## a-Al2O3/a-InGaZn4O7 stack, Mg on Zn's site with added H (charge +1; 2.2 Å into the amorphous InGaZn4O7 from the interface; nearest its centre are O at 1.7 Å, Zn at 2.2 Å and Mg at 2.2 Å) in a stack
PBEsol on HSE06 geometries results
remark: atoms' shifts narrowly missed their lab check; one small model of the interface
initial-state Zn 2p binding-energy shift caused by the defect (one atom 4.2 Å from the defect's centre): 0.25 eV
initial-state In 3d binding-energy shift caused by the defect (one atom 4.7 Å from the defect's centre): 0.33 eV
initial-state Al 2p binding-energy shift caused by the defect (one atom 4.8 Å from the defect's centre): 0.19 eV
initial-state O 1s binding-energy shift caused by the defect (one atom 4.9 Å from the defect's centre): 0.23 eV